Q: What does r2SCAN give for Sc3TiAl2O9 (P4/mmm, tetragonal) (remark: doubtful: it includes the strain energy of another functional's geometry)?
A: The ΔE_f is -3.15 eV/atom.

Q: What does PBEsol give for HoPtBi (F-43m, cubic) (remark: not the ground state)?
A: The magnetic moment per atom is 1.24 μB per atom.